* Cr$_2$MnNiO$_6$ (space group R3, No. 146): r2SCAN+U and HSE06 static dielectric constant ε$_0$ 12
* Ta$_2$Ba$_4$O$_9$ (space group P6$_3$/m, No. 176): r2SCAN static dielectric constant ε$_0$ 17
* SnZrKF$_7$ (space group Pmna, No. 53): r2SCAN static dielectric constant ε$_0$ 12
* C$_2$H$_{14}$Mn$_2$N$_2$O$_{10}$P$_2$ (space group P1, No. 1): r2SCAN+U+rVV10 and HSE06 static dielectric constant ε$_0$ 7
* orthorhombic CrTmO$_3$: r2SCAN+U and HSE06 static dielectric constant ε$_0$ 15
* MnNaP (space group P4/nmm, No. 129): r2SCAN and HSE06 static dielectric constant ε$_0$ 12
* K$_3$YB$_2$O$_6$ (space group Pnnm, No. 58): r2SCAN static dielectric constant ε$_0$ 9
* ordered Ba$_{1.5}$Ca$_{0.5}$Sn (space group Ibam, No. 72): r2SCAN static dielectric constant ε$_0$ 30
* Ba3AgSbO6 (space group R-3c): r2SCAN static dielectric constant ε$_0$ 15
* La2NiGeO6 (space group P21/c): r2SCAN+U and HSE06 static dielectric constant ε$_0$ 22
* LiYSe2 (space group R-3m): r2SCAN static dielectric constant ε$_0$ 19
* Nb$_3$Cl$_8$ (space group P-3m1, No. 164): r2SCAN+rVV10 and HSE06 static dielectric constant ε$_0$ 8